First-principles data

With DFT (r2SCAN), we obtain for LuZnSn (P6_3/mmc, No. 194) a calculated density of 9.05 g/cc, an energy above the convex hull of competing phases of -42 meV atom⁻¹, a cohesive energy per atom of 3.57 eV/atom and a D(E_F) of 0.15 per eV per atom.
Calculations on CaMnSi2 (Cmcm, No. 63) with DFT (r2SCAN) yield a calculated density of 3.41 g/cc, an energy above the convex hull of competing phases of 35 meV atom⁻¹, a cohesive energy per atom of 4.10 eV/atom and a D(E_F) of 0.44 per eV per atom.
Calculations on SrCaCu2P2 (P63/mmc) with hybrid DFT (HSE06) yield a calculated density of 4.42 g/cc and an energy above the convex hull of competing phases of 29 meV atom⁻¹.
With DFT (r2SCAN), we obtain for AgC4N3 (R-3c, No. 167) a calculated density of 3.04 g/cc, an energy above the convex hull of competing phases of 530 meV atom⁻¹ and a cohesive energy per atom of 5.44 eV/atom.
Calculations on KNbMoO6 (Pm, No. 6) with DFT (r2SCAN) yield a calculated density of 4.58 g/cc, an energy above the convex hull of competing phases of 74 meV atom⁻¹ and a cohesive energy per atom of 5.75 eV/atom.
Calculations on FeAsSe (P21/c) with DFT (r2SCAN) yield a calculated density of 7.40 g/cc and a cohesive energy per atom of 3.56 eV/atom. Measurements on it find a density of 7.24 g/cm³ (arsenopyrite type, 298 K, X-ray density).
Calculations on LaCuMgTe3 (Cmcm, No. 63) with r²SCAN+rVV10 yield a calculated density of 6.33 g/cc, an energy above the convex hull of competing phases of 48 meV atom⁻¹ and a cohesive energy per atom of 4.06 eV/atom.
With DFT (r2SCAN), we obtain for Na3AuTe2 (R-3c) a calculated density of 4.62 g/cc, an energy above the convex hull of competing phases of -29 meV atom⁻¹ and a cohesive energy per atom of 2.76 eV/atom.
Calculations on Hf2Zr2In (I4/mmm, No. 139) with DFT (r2SCAN) yield a calculated density of 9.61 g/cc, a cohesive energy per atom of 5.45 eV/atom and a D(E_F) of 1.03 per eV per atom.
Calculations on HfO2 (P6_3/mmc, No. 194) with DFT (r2SCAN) yield a calculated density of 4.36 g/cc, an energy above the convex hull of competing phases of 257 meV atom⁻¹ and a cohesive energy per atom of 7.56 eV/atom. Experimentally, HfO2 (monoclinic, P21/c) has a cohesive energy of 7.81 eV per atom (atomization enthalpy at 298 K, thermochemical cycle). Experimentally, HfO2 (phase not stated) has a density of 10.108 g/cm³ (X-ray diffraction).
With DFT (r2SCAN), we obtain for NdDyMg2 (P4/mmm, No. 123) a calculated density of 5.22 g/cc, an energy above the convex hull of competing phases of 6 meV atom⁻¹ and a D(E_F) of 1.19 per eV per atom.
Calculations on CdMnOF2 (I2_12_12_1, No. 24) with r²SCAN+U yield a calculated density of 5.54 g/cc and an energy above the convex hull of competing phases of 51 meV atom⁻¹.
Calculations on (H3O)Cs2(HSO4)(SO4)·H2O (P1, No. 1) with DFT (r2SCAN) yield a calculated density of 2.36 g/cc, an energy above the convex hull of competing phases of 19 meV atom⁻¹ and a cohesive energy per atom of 3.95 eV/atom.
With DFT (r2SCAN), we obtain for double perovskite La2CoFeO6 (R-3, No. 148) a calculated density of 7.07 g/cc, an energy above the convex hull of competing phases of -10 meV atom⁻¹ and a cohesive energy per atom of 6.12 eV/atom.
Calculations on Cs2PtTe2 (Cmcm) with optB86b-vdW yield a calculated density of 6.32 g/cc and an energy above the convex hull of competing phases of 96 meV atom⁻¹.
With r²SCAN+rVV10, we obtain for CaTh2Br6 (C2/m, No. 12) a calculated density of 5.86 g/cc, an energy above the convex hull of competing phases of 218 meV atom⁻¹, a cohesive energy per atom of 4.27 eV/atom and a D(E_F) of 0.49 per eV per atom.
With DFT-PBE, we obtain for YFe(BO3)2 (R-3) a calculated density of 4.10 g/cc and a cohesive energy per atom of 6.46 eV/atom.
Calculations on LiPbBr3 (Pnma) with r²SCAN+rVV10 yield a calculated density of 5.71 g/cc, an energy above the convex hull of competing phases of 24 meV atom⁻¹ and a cohesive energy per atom of 3.14 eV/atom.
With r²SCAN+U, we obtain for CdFeF4 (P2_1/c, No. 14) a calculated density of 4.97 g/cc.
Calculations on PbGa2Te4 (I422) with DFT (r2SCAN) yield a calculated density of 6.25 g/cc and an energy above the convex hull of competing phases of 31 meV atom⁻¹.
Calculations on Pd2CrO5 (C2/m) with DFT (r2SCAN) yield a calculated density of 4.70 g/cc, an energy above the convex hull of competing phases of 85 meV atom⁻¹ and a cohesive energy per atom of 4.29 eV/atom.
With DFT (r2SCAN), we obtain for K3As11 (C2, No. 5) a calculated density of 3.24 g/cc, an energy above the convex hull of competing phases of 39 meV atom⁻¹ and a cohesive energy per atom of 2.75 eV/atom.
Calculations on LiTcO4 (C2/c, No. 15) with DFT (r2SCAN) yield a calculated density of 3.16 g/cc and a cohesive energy per atom of 4.94 eV/atom.
With DFT-PBE, we obtain for SnO (Pbca, No. 61) a calculated density of 5.01 g/cc, an energy above the convex hull of competing phases of 2 meV atom⁻¹ and a cohesive energy per atom of 4.41 eV/atom. As measured, SnO (P4/nmm) has a density of 6.45 g/cm³ (given as specific gravity) and a cohesive energy of 833 kJ/mol, or 4.32 eV per atom (heats of formation).
Calculations on Cr2IrN (P-6m2) with DFT (r2SCAN) yield a calculated density of 11.51 g/cc, a cohesive energy per atom of 5.19 eV/atom and a D(E_F) of 0.71 per eV per atom.
Calculations on Sr2RhO4 (Cmce, No. 64) with DFT (r2SCAN) yield a calculated density of 5.93 g/cc, an energy above the convex hull of competing phases of -18 meV atom⁻¹, a cohesive energy per atom of 5.13 eV/atom and a D(E_F) of 0.37 per eV per atom.
With DFT-PBE, we obtain for Fe4Sb3S5 (P1, No. 1) a calculated density of 6.40 g/cc, an energy above the convex hull of competing phases of 69 meV atom⁻¹, a cohesive energy per atom of 3.92 eV/atom and a D(E_F) of 0.52 per eV per atom.
With DFT (r2SCAN), we obtain for K2NaVO4 (C2/m, No. 12) a calculated density of 2.80 g/cc, an energy above the convex hull of competing phases of -24 meV atom⁻¹ and a cohesive energy per atom of 4.73 eV/atom.
Calculations on Nb3Ni8Al5 (Pm-3m, No. 221) with DFT-PBE yield a calculated density of 6.93 g/cc, a cohesive energy per atom of 5.22 eV/atom and a D(E_F) of 0.81 per eV per atom.
Calculations on TaNb2ReS8 (Imm2, No. 44) with r²SCAN+rVV10 yield a calculated density of 5.96 g/cc and a cohesive energy per atom of 5.64 eV/atom.
With r²SCAN+U, we obtain for Y3Fe2B3O12 (Ia-3d, No. 230) a calculated density of 5.14 g/cc and an energy above the convex hull of competing phases of 148 meV atom⁻¹.
With DFT (r2SCAN), we obtain for Zr2NiS (P21/m) a calculated density of 6.94 g/cc, an energy above the convex hull of competing phases of 107 meV atom⁻¹, a cohesive energy per atom of 5.80 eV/atom and a D(E_F) of 0.57 per eV per atom.